{"compound": "orthorhombic CuIr2La2", "space_group": "Immm, No. 71", "system": "(100) slab, film 6.4 angstroms in thickness", "method": "HSE", "work function [eV]": 2.9}
{"compound": "LiAg3Ru2O6", "space_group": "C2/m", "system": "(010) surface, 13.3 Å film", "method": "r2SCAN+rVV10", "work function [eV]": 4.9}
{"compound": "TiVMo2N4", "space_group": "P3m1", "system": "(11-20) surface, 4.2 Å film", "method": "r2SCAN+SOC", "work function [eV]": 3.8}
{"compound": "CaRhNiSi2", "space_group": "I-4m2", "system": "(100) surface, 5.9 Å film", "method": "r2SCAN+rVV10", "work function [eV]": 4.1}
{"compound": "Ag2CuSnTe4", "space_group": "I-42m", "system": "(100) surface, 9.2 Å film", "method": "GGA-PBEsol", "work function [eV]": 4.8}
{"compound": "MnCr2", "system": "(0001)-cut slab, t_film ≈ 12 Å, surface ∥ parent {111}_cubic, outermost Cr → W", "method": "DFT-LDA", "remark": "doubtful", "work function [eV]": 4.1}
{"compound": "rutile VO2", "space_group": "P42/mnm, No. 136", "system": "(100) slab, film 9.1 angstroms in thickness", "method": "DFT-LDA", "remark": "doubtful", "work function [eV]": 6.1, "measured": "VO2 (P21/c): work function = 4.81 eV"}
{"compound": "Y2RuCo", "space_group": "Fm-3m", "system": "(110) surface, 11.8 Å film", "method": "r²SCAN", "remark": "doubtful", "work function [eV]": 3.4}
{"compound": "brucite-type H2CoO2", "system": "2D sheet, layer count 3", "method": "r²SCAN", "work function [eV]": 1.8}
{"compound": "orthorhombic Zn2CuPd6", "space_group": "Fmmm, No. 69", "system": "(100) slab, film 4.0 angstroms in thickness", "method": "HSE", "work function [eV]": 4.9}
{"compound": "TaS2", "system": "N substituting for S in a sheet, 12.5% N", "method": "MS-B86bl", "remark": "doubtful", "work function [eV]": 4.9}
{"compound": "orthorhombic Ga2NiSc", "space_group": "Cmcm, No. 63", "system": "(001) slab, film 9.6 angstroms in thickness", "method": "vdW-DF2", "work function [eV]": 4.3}